Compound & Symmetry & Case & Method & Remark & Isotropic ¹³C hyperfine coupling constant [MHz] & Axial component b of the carbon-13 hyperfine tensor (A∥ = a + 2b) [MHz] & Integrated spin magnetization in the atom's Voronoi volume [electrons] \\
\hline
C & Fd-3m & Al on C's site next to Mg on C's site, charge +1, spin 1, about C3v symmetry, nucleus: C with 4 C at 1.54 to 1.55 Å, 2.52 Å from the atom with the most spin, mean of 3 alike & PBEsol on HSE06 geometries & - & 2.29 & -0.58 & 0.010 \\
4H-SiC & P63mc & Au on Si's site, 4H polytype, charge +1, spin 1, on the hexagonal site of Si, about Cs symmetry, nucleus: C with 3 Si at 1.87 to 1.90 Å and 1 Au at 2.09 Å, 3.45 Å from the atom with the most spin, mean of 2 alike & PBEsol on HSE06 geometries & the ground state is unsure & 3.80 & 5.46 & 0.146 \\